Computed values

TiTaO4 (space group I-4m2), +2% uniaxial strain along [100], other dimensions held
functional: MACE-MPA-0 (machine-learned potential)
energy relative to the unstrained cell: 3.381 meV/atom
uniaxial stress, positive in tension: 4.362 GPa